adsorbed cyclo[CH(SiI)CHCHCHCH] on tetragonal MoSi$_2$(110) with Mo/Si termination / rev-vdW-DF2 (remark: some starts fell apart, so it may be short-lived) / smallest bond length between I of the adsorbate and Mo of the surface: 2.93 Å / smallest bond length between Si of the adsorbate and Mo of the surface: 2.42 Å / shortest silicon-silicon bond from adsorbate to surface: 2.55 Å / smallest bond length between C of the adsorbate and Mo of the surface: 2.35 Å / smallest bond length between C of the adsorbate and Si of the surface: 1.96 Å / length of the I–Si bond in the adsorbed state: 2.76 Å